Calculated properties

| formula | case | method | remark | result |
|---|---|---|---|---|
| (0001) face of ruthenium with atomic oxygen adsorbed in one of every four hcp hollows (2×2 periodicity) | reaction Hf(OtBu)4 → Hf(OtBu)3* + OtBu* (Hf(OtBu)4 = tetrakis(tert-butoxo)hafnium), surface cell area 1.76 nm², p = 10 Pa | transition-state theory on rev-vdW-DF2//r²SCAN+rVV10 | this method missed its lab check on sticking probabilities; includes a rearrangement of the surface; the product can fall back, so it assumes a further step that takes 1 s; the saddle covers only part of the step; the saddle may be that of another motion | log10 of the net rate per site in s⁻¹, ignoring competing reactions (150 °C) 4.1; log10 of the net rate per site in s⁻¹, ignoring competing reactions (250 °C) 3.7; log10 of the net rate per site in s⁻¹, ignoring competing reactions (350 °C) 0.4; log10 of the net rate per site in s⁻¹, ignoring competing reactions (450 °C) -2.1 |
| clean W(110) | reaction Mo(C6H6)2 → C12H11Mo* + H* (by C-H scission) at a full inhibitor layer of aniline (bound by aniline → C6H6N* + ½ H2; 2.7 per nm²), surface cell area 1.48 nm², p = 10 Pa | transition-state theory on optB88-vdW//r²SCAN+rVV10 | not checked against measurements; a structure isn't fully relaxed; the inhibitors move aside, over an unknown barrier; with estimated vibrations | log10 of the reaction probability per collision (250 °C) -8.1 |
| amorphous MoO3 with an OH density of 4.1 nm⁻², as a model of native Mo oxide | reaction O-H* + Mo(C6H6)2 → O-Mo(C6H6)(C6H6·H)*, 1.46 nm² supercell | r²SCAN+rVV10 | a structure isn't fully relaxed; an unconfirmed saddle; one patch of a glass that a learned potential made | Bader charge of the reacting H atom at the transition state 0.16 e; Bader charge of the reacting Mo atom at the transition state 1.18 e; Bader charge of the reacting C atom at the transition state -0.09 e |
| amorphous Si3N4 with 4.3 NH2 and 4.3 NH per nm² | reaction N-H* + Hf(NMe2)4 → N-Hf(NMe2)3* + HNMe2 (Hf(NMe2)4 = tetrakis(dimethylamido)hafnium) at a full inhibitor layer of 1,2-ethanedithiol (bound by ethanedithiol + NH2* → C2H5S2* + NH3; 3.4 per nm²), 1.16 nm² cell, gas at 10 Pa | transition-state theory on HSE06-D3(BJ)//r²SCAN+rVV10 | not checked against measurements; an unconfirmed saddle; its edge-sharing tetrahedra may be unusually reactive; one patch of a glass that a learned potential made; the reference layer relaxed to a lower form; the separated products may be too high; the slab has a lower form; with estimated vibrations | log10 of the net rate per site in s⁻¹, ignoring competing reactions (150 °C) -22.6; log10 of the net rate per site in s⁻¹, ignoring competing reactions (250 °C) -19.6; log10 of the net rate per site in s⁻¹, ignoring competing reactions (350 °C) -17.5 |
| Cu(100) with 0.5 ML Cl in fourfold hollows, c(2×2) | reaction MoO2Cl2 → MoO2Cl2 (which only trades Cl with the surface, and is left with no bond to it), surface cell area 1.01 nm², p = 10 Pa | transition-state theory on r²SCAN+rVV10 | this method missed its lab check on sticking probabilities; a higher saddle may lie on the way; a product has no bond to the surface, and might desorb; the product can fall back, so it assumes a further step that takes 1 s; the saddle may be that of another motion | log10 of the net rate per site in s⁻¹, ignoring competing reactions (150 °C) -8.3; log10 of the net rate per site in s⁻¹, ignoring competing reactions (250 °C) -9.1; log10 of the net rate per site in s⁻¹, ignoring competing reactions (350 °C) -9.6; log10 of the net rate per site in s⁻¹, ignoring competing reactions (450 °C) -9.9 |
| Si(100)-(2×1):Cl with one Cl per dimer atom | reaction RuCp2 → Ru(C5H5)* + C5H5* (opening one of the surface's Si-Si bonds; RuCp2 = bis(cyclopentadienyl)ruthenium), 1.18 nm² supercell | r²SCAN+rVV10 | this method missed its lab check on barriers | activation barrier (from the adsorbed state) 3.78 eV; transition-state energy (relative to the separated reactants) 3.20 eV |
| amorphous SiO2 with 4.1 OH per nm² | reaction [C8H17O3P]H* + MoO2Cl2 → [C8H17O3P]MoO2Cl* + HCl at a full inhibitor layer of octylphosphonic acid (bound by OctPO3H2 + OH* → PC8H18O3* + H2O; 4.1 per nm²), 1.45 nm² cell, gas at 10 Pa | transition-state theory on HSE06-D3(BJ)//r²SCAN+rVV10 | not checked against measurements; an unconfirmed saddle; one patch of a glass that a learned potential made; the slab has a lower form; with estimated vibrations | Arrhenius activation energy of the reaction from the adsorbed state (400 °C) 0.81 eV; log10 of the rate constant of the reaction from the adsorbed state in s⁻¹ (400 °C) 5.5; log10 of the reaction probability per collision (400 °C) -7.8 |
| bare TiSi2 (C54) (001) | H2O adsorbed on a full inhibitor layer of pyridine (bound by pyridine → C5H4N* + H*; 3.8 per nm²), 1.57 nm² supercell | transition-state theory on rev-vdW-DF2//r²SCAN+rVV10 | r2SCAN+rVV10 missed its lab check on layers' densities and losses; the slab has a lower form | log10 of the rate constant of molecular desorption in s⁻¹ (150 °C) 12.7 |
| amorphous HfO2 with 6.7 OH per nm² | reaction C8H11O3Si* + H* → C8H12O3Si at a full inhibitor layer of trimethoxy(phenyl)silane (bound by SiPh(OMe)3 + H* → SiC8H11O2* + CH4O; 2.5 per nm²), 1.19 nm² cell | transition-state theory on r²SCAN+rVV10 | this method missed its lab check on layers' densities and losses; an unconfirmed saddle; one patch of a glass that a learned potential made; with estimated vibrations | Arrhenius activation energy of the forward reaction (250 °C) 1.20 eV; log10 of the prefactor of the forward reaction in s⁻¹ (250 °C) 13.0; log10 of the rate constant of the forward reaction in s⁻¹ (250 °C) 1.4; log10 of the reverse rate constant in s⁻¹ (250 °C) 7.7 |
| ZnO(0001) (wurtzite, hydroxylated, bridging OH 5.6/nm²) | reaction Hf(NMe2)4 → Hf(NMe2)3* + NMe2* (Hf(NMe2)4 = tetrakis(dimethylamido)hafnium) at a full inhibitor layer of (dimethylamino)trimethylsilane (bound by SiMe3(NMe2) + H* → SiC3H9* + C2H7N; 2.8 per nm²), surface cell area 1.44 nm², p = 10 Pa | transition-state theory on optB88-vdW//r²SCAN+rVV10 | not checked against measurements; an unconfirmed saddle; in the adsorbed product the ligand only bridges to the surface; the polar slab has an unscreened field; with estimated vibrations | log10 of the reverse rate constant in s⁻¹ (250 °C) 4.2 |
| clean Mo(110) | reaction MoO2Cl2 → MoOCl2* + O* at a full inhibitor layer of pinacolborane (bound by HBpin → BC6H12O2* + ½ H2; 2.6 per nm²), 1.54 nm² supercell | optB88-vdW//r²SCAN+rVV10 | not checked against measurements; other bonds change too | reaction energy (from the separated reactants to the adsorbed products) -3.55 eV |
| wurtzite CoO(0001) with 5.7 bridging OH per nm² (a model of cobalt's native oxide) | reaction O-[C3H9Si]* + HfCl4 → O-HfCl3* + [C3H9Si]Cl at a full inhibitor layer of (dimethylamino)trimethylsilane (bound by SiMe3(NMe2) + H* → SiC3H9* + C2H7N; 2.8 per nm²), 1.40 nm² cell | r²SCAN+rVV10 | - | reacting Si-Cl distance at the transition state 3.02 Å; reacting Hf-O distance at the transition state 1.92 Å; reacting Si-O distance at the transition state 2.30 Å; reacting Hf-Cl distance at the transition state 2.42 Å |
| clean Co(0001) | dicarbonyl(cyclopentadienyl)(ethyl)ruthenium adsorbed, 0.84 nm² supercell | transition-state theory on rev-vdW-DF2//r²SCAN+rVV10 | this method missed its lab check on desorption | Arrhenius activation energy of molecular desorption (250 °C) 1.97 eV; log10 of the rate constant of molecular desorption in s⁻¹ (150 °C) -4.0; log10 of the rate constant of molecular desorption in s⁻¹ (250 °C) 0.5; log10 of the rate constant of molecular desorption in s⁻¹ (350 °C) 3.6; log10 of the rate constant of molecular desorption in s⁻¹ (450 °C) 5.7 |
| amorphous Al2O3 with 7.2 OH/nm² | reaction O-H* + MoO2Cl2 → O-MoO2Cl* + HCl at a full inhibitor layer of pinacolborane (bound by HBpin + H* → BC6H12O2* + H2; 2.7 per nm²), less one molecule per cell,, 1.11 nm² supercell | HSE06-D3(BJ)//r²SCAN+rVV10 | not checked against measurements; one patch of a glass that a learned potential made; the slab has a lower form | transition-state energy (relative to the separated reactants) -0.63 eV; activation barrier (from the adsorbed state) 1.01 eV |
| pristine (100) surface of TiN | reaction Si2Cl6 → Si(SiCl3)Cl2* + Cl* at a full inhibitor layer of butanethiol (bound by BuSH → C4H9S* + ½ H2; 5.6 per nm²), surface cell area 1.78 nm², p = 10 Pa | transition-state theory on optB88-vdW//r²SCAN+rVV10 | not checked against measurements; from a constrained structure, not a true saddle; the reference layer relaxed to a lower form; with estimated vibrations | log10 of the rate constant of the reaction from the adsorbed state in s⁻¹ (400 °C) -14.8 |
| hydroxylated monoclinic ZrO2(-111), with 4.5 bridging OH per nm², carrying the product of O-H* + MoCp2H2 → O-MoH2(C5H5)* + CpH | reaction MoH2(C5H5)* + H2 → MoH3(C5H5)* + H* (with that H on an atom that held the fragment), 1.33 nm² cell | rev-vdW-DF2//r²SCAN+rVV10 | not checked against measurements | reaction energy (from the separated reactants to the adsorbed products) -0.43 eV |